Within spin-polarized r²SCAN+rVV10 on geometries relaxed without spin, (111)-oriented polar orthorhombic Hf₀.₅Zr₀.₅O₂ (space group Pca2_1) between short-circuited (0001)-oriented ruthenium electrodes (6 cation planes thick, ordered alloy, hcp Ru strained to fit the film, abrupt single-domain model, polarization counted from cubic fluorite, with Mo in place of all the outermost cations and 1 O added for each outermost cation at its top interface, polarized toward the top interface) (remark: the same calculation in HSE06 missed its lab check; rough, as the potential in the film isn't linear; the film became distorted at an interface) is found to have an electron Schottky barrier height with polarization pointing away from the interface of 2.00 eV, an EC − EF at the interface that the polarisation points towards of 2.39 eV, a hole Schottky barrier height with polarization pointing away from the interface of 2.68 eV and a φBp at the interface where P points from the film into the electrode of 2.29 eV. A substitutional Fe impurity at the Rh site (Fe_{Rh}) in RhAl (rhodium aluminide) in #221 was studied in PBEsol on r²SCAN geometries (remark: not checked against measurements), where its dissolution energy of Fe with elemental bulk Fe and Rh as reference states equals 1.22 eV. The band of the antisymmetric C-H stretch of CH3 bonded to N (the lower in wavenumber of 2 such; one mode per cell) at the reacting site after the step SiMe3(NMe2) → SiMe3* + NMe2* on bare hexagonal La2O3(0001) (1.2 nm² cell) was studied in DFT-PBEsol (remark: the product may have lower forms), where its d_avg of the bonds involved in the stretching mode equals 1.114 angstrom. Within PBE0-D3(BJ)/SMD//B3LYP-D4, the oxidation by aqueous H₂O₂ plus HF of the Si-Si back bond of SiH-Si at a corner of an H-capped Si10 cluster ((111) model) (3 further explicit waters, etchant at 1 mol/L, its parts already together, one-step oxidation) (remark: this method missed its lab check) is found to have a G_rel of the reactant complex (RC) at 25 °C, with the infinitely separated reactants set to zero of 28.0 kJ mol⁻¹, a Gibbs energy of the transition state relative to the separated reactants (2 Si-O bonds form, Si-Si breaks, O-O breaks and 4 H transfers, 25 °C) of 117.0 kJ mol⁻¹ and a Gibbs energy ΔG of the post-reactive complex relative to the reactants at infinite separation (25 °C) of -425.3 kJ mol⁻¹. Er-doped tetragonal (P42/nmc) HfO₂ with Er on 6.25% of cation sites and compensating vacancies on 1.56% of O sites (clamped to the polar phase's (111) plane at +2% biaxial strain, in its own lowest orientation, one quasi-random Hf30Er2O63 cell) was studied in DFT-PBEsol (remark: the same calculation in r2SCAN+rVV10 missed its lab check; the tetragonal cell is distorted, and is tetragonal only on average), where its relative energy with respect to the ferroelectric Pca2_1 film equals 10.0 meV per formula unit. Within RPBE on rescaled r²SCAN geometries, S trapped at a vacancy of Ni in Ni2Si in Pnma (the lowest of the inequivalent Ni sites, S next to 8 Ni, one Si atom moved from its own site to a site of Ni, including the vacancy's formation, S taken from H2S with release of H2, removed Ni referred to the pure element) (remark: not checked against measurements) is found to have a heat of solution without zero-point correction of 3.59 eV and a heat of solution with the ZPE correction calculated in r2SCAN of 3.51 eV. A surface Ir atom (bonded to 9 Ir, and to C and Ru of the adsorbate; 0.2 Å above the adsorbate-free surface's top heavy atom) beside intact adsorbed RuCp2 on pristine Ir(111) (coverage 0.98 per nm²) was studied in r²SCAN+rVV10 (remark: partly dissociated, with a bond stretched by over 18%; at best metastable, as a reacted form is lower), where its min. Ir-Ir bond distance equals 2.69 angstrom, its length of the longest iridium–iridium bond equals 2.86 angstrom, its r(Ir_surf–C_ads) equals 2.15 angstrom and its r(Ir_surf–Ru_ads) equals 2.97 angstrom. Within HSE06 ΔSCF on r²SCAN+rVV10 geometries, a Si atom (bonded to H and 3 C) of intact adsorbed SiHMe3 on clean anatase TiO₂(101) surface (coverage 0.86 per nm²) (remark: its lab check passed, but had no case like this) is found to have a Si 2p3/2 core ionization energy (relative to the vacuum level of the surface with no adsorbate, calibrated using one experimental peak) of 105.92 eV. Within r²SCAN+rVV10, the band of the wag of NH2 bonded to Hf and Si (the lower in wavenumber of 2 such; one mode per cell) at the reacting site before the step N-HfCl2(NH2)* + NH3 → N-HfCl(NH2)2* + HCl (earlier: HfCl4 binds at N-H and loses Cl as HCl, then NH3 replaces the grafted group's Cl with NH2, releasing HCl) on NH₂/NH-terminated β-Si₃N₄(0001) (6.0 NH₂ nm⁻², 6.0 NH nm⁻²) (1.5 nm² cell) (remark: such values missed their lab check in r2SCAN+rVV10) is found to have a harmonic frequency of 859 cm⁻¹ and a harmonic vibrational frequency upon H-to-D isotopic substitution of 667 cm⁻¹. Within HISS, H_i in amorphous SnO₂ (156-atom sample no. 4, Fermi level at the conduction band minimum, against ½H2) (remark: a learned potential made the glass; the activation energy is too high, to judge by measurements on In-Ga-Zn oxides) is found to have a combined formation (lowest) and long-range migration energy, E_f + Eb, in the +1 charge state of -0.55 eV. A C atom (bonded to 3 H and N; C-N 1.44 Å; one of 7 alike) of intact adsorbed Sn(NMe2)4 on bare cubic TaN(100), distorted (coverage 0.65 per nm²) was studied in PBEsol ΔSCF on r²SCAN+rVV10 geometries (remark: its lab check passed, but had no case like this; the thin slab distorts; the surface is metastable, as it has a lower form; the slab is probably too thin, so it may be 0.4 eV off; at best metastable, as a reacted form is lower), where its EB(C 1s) (EF = 0, calibrated to one experimental line) equals 286.17 eV. Within r²SCAN+rVV10, zinc blende AlN co-doped with 8.33% Zn and 8.33% Sn on the cation sites (stress-free, one quasi-random Al40Zn4Sn4N48 cell) is found to have an ECN(N) of 3.9 and a mean bond length around N of 1.911 angstrom. Within ωB97M-V/SMD//B3LYP-D4, TS2 for Si–O bond cleavage in SiF₃-OSiH₃ (SiO₂ cluster model) by aqueous OH⁻ (1 further explicit water, etchant at 1 mol/L, associative path; at this point: Si-O breaks and H transfer) is found to have a Si-O WBO (bond to leaving group) of 0.12, a partial charge on the central Si from IAO population analysis of 2.09 e and a partial charge on the leaving oxygen from intrinsic atomic orbital analysis of -1.07 e. Within binary-encounter-Bethe (BEB) theory on G0W0 levels//ωB97X-D3(BJ), gaseous AlS (name: aluminium monosulfide) (remark: not checked against measurements) is found to have a kiz (Maxwellian, Te = 2 eV) of 6.4e-16 m³/s, a kiz (Maxwellian, Te = 3 eV) of 4.2e-15 m³/s, a kiz (Maxwellian, Te = 5 eV) of 2.1e-14 m³/s and a kiz (Maxwellian, Te = 10 eV) of 8.3e-14 m³/s. Within RPBE, Mo/Au(111) (single adatom, 3% biaxial compression) (remark: the same calculation in r2SCAN+rVV10 missed its lab check on metal adatoms; the adatom is metastable, as it's lower once it enters or rearranges the surface) is found to have an E_ads (vs. isolated atom, negative = bound) of -2.071 eV. the reaction Mo(Cp)* + O* → Mo* + cyclo[CH(O)CHCHCHCH]* on Mo(110) was studied in harmonic transition-state theory on optB88-vdW//rev-vdW-DF2 (remark: the same calculation in rev-vdW-DF2 missed its lab check on barriers; an adsorbate's ring lies on the surface, and has nearly left its metal; the saddle has no imaginary mode on a rigid slab; the saddle is only one stage's, and another may be higher; a lower path, on which other bonds change too, may exist; the barrier may be far too high, as the path may not begin at the reactant's lowest pose; DFT didn't follow the whole path), where its log10 of the forward rate coefficient in s⁻¹ per surface site at 200 °C, for unit coverages of the reactants equals -12.1, its log10 of the forward rate coefficient in s⁻¹ per surface site at 300 °C, for unit coverages of the reactants equals -7.9 and its log10 of the forward rate coefficient in s⁻¹ per surface site at 400 °C, for unit coverages of the reactants equals -5.0. An O atom (bonded to 1 In and 3 Ga at 1.82 to 2.28 Å) in amorphous In-Ga oxide (In:Ga = 1:5) (defect-free, quenched sample 7) was studied in HSE06 on r²SCAN geometries (remark: such values missed their lab check; a learned potential made the glass; the sign means little, as η is near 1), where its electric quadrupole coupling constant C_Q of the O-17 nucleus equals 4.41 MHz. A W atom (in C8H18N2W; bonded to 2 N, and to 2 O of the surface) of the adsorbed product of the step O-H* + O-W(NtBu)2(NMe2)* → (O)2W(NtBu)2* + HNMe2 (earlier: W(NtBu)2(NMe2)2 binds at O-H and loses NMe2 as HNMe2) on a-InGaZnO₄ (6.9 OH/nm²) (coverage 0.86 per nm²) was studied in PBEsol ΔSCF on r²SCAN+rVV10 geometries (remark: not checked against measurements; one small patch, and a learned potential made the glass; the surface is metastable, as it has a lower form; the product may have lower forms; less sure for a transition metal in a compound), where its core-level W 4f7/2 binding-energy shift (relative to W bonded to 4 N in gaseous W(NtBu)2(NMe2)2) equals 0.35 eV. Within B3LYP-D4/C-PCM with no outer waters, aqueous [Sc(C2H5O7P2)(H2O)4] (pentagonal bipyramidal, singlet, ligand bound by 3 phosphoryl O, protonated at alcohol O and phosphoryl O; ligand, in any protonation state: 1-hydroxyethane-1,1-diphosphonate) is found to have a shortest interatomic distance from Sc to the ligand's phosphoryl O of 2.061 angstrom, a longest Sc–O_phosphoryl bond length of 2.193 angstrom, a shortest Sc–Ow bond distance of 2.196 angstrom and a length of the longest scandium–water bond of 2.268 angstrom. the gas-phase reaction VCl4 → VCl3 + Cl was studied in a collision-limit estimate on CCSD(T)//PBE0-D3(BJ) (remark: not checked against measurements; the program warned about an electronic state), where its log10 of the upper limit to the high-pressure-limit rate constant (s⁻¹) at 200 °C equals -15.5, its log10 of the upper limit to the high-pressure-limit rate constant (s⁻¹) at 300 °C equals -9.8 and its log10 of the upper limit to the high-pressure-limit rate constant (s⁻¹) at 400 °C equals -5.8. Mn at an interstitial site (Mnᵢ) in rhombohedral aluminium trifluoride was studied in hybrid DFT (HSE06) (remark: a lower state may be missing; less sure for a partly filled d or f shell; the host's gap may be too narrow; the guest may have taken a host atom's site; this method missed its lab check), where its (+/-) defect level above the top of the valence band equals 8.70 eV and its (+/-) defect level below the bottom of the conduction band equals 1.85 eV. Within r²SCAN+rVV10, WCl₅ adsorbed on H-terminated Ge(100)-(2×1) with one H per dimer atom (coverage 0.78 per nm², intact) is found to have a shortest W_ads–H_surf bond distance of 1.90 angstrom and a largest Δr(W–Cl) upon adsorption of 0.051 angstrom. zinc blende Al₀.₇₅Sc₀.₂₅N co-doped with 8.33% Mg and 8.33% Ti on the cation sites (stress-free, one quasi-random Al28Sc12Ti4Mg4N48 cell) was studied in r²SCAN+rVV10, where its mean qB(Al) equals 2.48 e, its mean qB(Sc) equals 1.86 e, its mean qB(Mg) equals 1.69 e, its mean qB(Ti) equals 2.01 e and its mean qB(N) equals -2.22 e. Within ωB97X-D3(BJ), the transition state of the gas-phase protolysis MoO2(acac)2 + CH3CH(CH3)OH → MoO2(CH3CH(CH3)O)(acac) + Hacac (singlet path; Hacac: acetylacetone (enol), acac: acetylacetonate) is found to have an imaginary frequency magnitude of 724 cm⁻¹ and a sum of Hirshfeld charges on the atoms of the first reactant of -0.07 e.